Computed values

formula	space group	method	result
Li4Y3PuSe8	No. 166	r2SCAN shifted to the HSE06 gap	refractive index for 589 nm light polarised normal to the c axis 2.64; c-axis refractive index at 589 nm 2.43
SrCaZr2O6	Cmmm	r2SCAN shifted to the HSE06 gap	index of refraction along a at a wavelength of 589 nm 2.02; refractive index n along [010] at λ = 589 nm 2.01; c-axis refractive index at 589 nm 2.03
Ba(AsF6)2	P-1	r2SCAN+rVV10 shifted to the HSE06 gap	real part of the refractive index at 589 nm with the electric field 53° off the b axis 1.47; real part of the refractive index at 589 nm with the electric field 35° off the a axis 1.48; index of refraction at 589 nm for light polarized 42° from the c-axis 1.49
FrTaF6	No. 148	r2SCAN shifted to the HSE06 gap + spin-orbit coupling	refractive index for 589 nm light polarised normal to the c axis 1.51; c-axis refractive index at 589 nm 1.53
FrFe2Te3	No. 63	r2SCAN+rVV10 shifted to the HSE06 gap	index of refraction along a at a wavelength of 589 nm 3.63; refractive index n along [010] at λ = 589 nm 3.42; c-axis refractive index at 589 nm 3.49
Ag2GaBS4	No. 82	r2SCAN shifted to the HSE06 gap	refractive index for 589 nm light polarised normal to the c axis 2.68; c-axis refractive index at 589 nm 2.61
La2Cu2O2TeS	No. 99	r2SCAN shifted to the HSE06 gap	refractive index for 589 nm light polarised normal to the c axis 2.89; c-axis refractive index at 589 nm 2.75
Hf(HPO3)2	P-3m1	r2SCAN+rVV10 shifted to the HSE06 gap	refractive index for 589 nm light polarised normal to the c axis 1.72; c-axis refractive index at 589 nm 1.66
SnI2O6F2	No. 4	r2SCAN+rVV10 shifted to the HSE06 gap	refractive index n along [010] at λ = 589 nm 1.87; index of refraction at 589 nm for light polarized 43° from the c-axis 1.93; real part of the refractive index at 589 nm with the electric field 28° off the a axis 2.07
K2ZrO3	No. 62	r2SCAN shifted to the HSE06 gap	index of refraction along a at a wavelength of 589 nm 1.77; refractive index n along [010] at λ = 589 nm 1.73; c-axis refractive index at 589 nm 1.79
NaCeTe2	R-3m	r2SCAN+rVV10 shifted to the HSE06 gap	refractive index for 589 nm light polarised normal to the c axis 2.64; c-axis refractive index at 589 nm 2.47
NaSn	I41/acd	r2SCAN shifted to the HSE06 gap	refractive index for 589 nm light polarised normal to the c axis 3.19; c-axis refractive index at 589 nm 2.67